[PBEsol] intermetallic TaPt2Ni in I4/mmm, no. 139: density of states N(E) averaged over approximately EF ± 0.2 eV = 0.415 states/eV per atom, mean magnitude of the group velocity on the Fermi surface = 4.902 10⁵ m/s, polycrystalline shear modulus in the Voigt-Reuss-Hill approximation = 125.8 GPa, Hill-averaged Young's modulus = 328.4 GPa, elastic constant C11 = 384.9 GPa, elastic constant C12 = 236.8 GPa
[HSE06] CsRbLi2ZrSe4 in P2, no. 3: mean distance between the zirconium site and the 4 closest atoms = 2.511 angstrom
[PBEsol+SOC] LaCo2SbAs in Fmm2, no. 42: net magnetic moment μ = 0.33 μ_B/atom
[HSE06] Sm2ZnGa in P4/mmm: density of states N(E) averaged over approximately EF ± 0.2 eV = 0.817 states/eV per atom, spin polarization near the Fermi level = 46.48 %, largest on-site spin moment = 5.333 μ_B